{"compound": "freestanding HfO2 membrane with (001) faces and 6 cation layers, derived from the polar oIII polymorph (Pca2_1)", "system": "polar direction c, O → 2 F exchanges at a density of 1 per 26 Å² per surface, face signs follow the as-cut polarization", "method": "r2SCAN+rVV10", "remark": "not checked against measurements", "E_rel of the parent crystal (reference: bulk monoclinic P21/c) [meV per cation]": 44.8}
{"compound": "gas-phase dissociative electron attachment e⁻ + TiMeCl2 → TiMeCl + Cl⁻", "method": "B2GP-PLYP-D3(BJ)//ωB97X-D3(BJ)", "remark": "not checked against measurements", "thermochemical threshold at 0 K [eV]": 1.30}
{"compound": "c-[CH(O)CH2CH2CHCHCH]* + O* → c-[CH(O)CH2CHCHCHCH]* + OH* on Mo(110)", "method": "optB88-vdW//rev-vdW-DF2", "remark": "not checked against measurements", "energy of reaction with all species adsorbed separately [eV]": 0.56}
{"compound": "SiO2 on Si(001) (model 4)", "system": "O atom (bonded to 2 Si at 1.57 to 1.74 Å with an angle of 154°; 3.5 Å from the defect's centre; 4.7 Å into the amorphous SiO2 from the interface) at an O dangling bond (backed by one Si) (charge -1; 3.1 Å into the amorphous SiO2 from the interface) in a stack", "method": "PBEsol ΔSCF on HSE06 geometries", "remark": "atoms' shifts narrowly missed their lab check; one small model of the interface", "defect-induced shift in the O 1s binding energy of the same atom [eV]": -2.14, "O 1s binding-energy shift excluding final-state screening, vs. the same atom with no defect [eV]": -1.99, "final-state component of the O 1s CLS vs. the same atom in the defect-free cell [eV]": -0.15}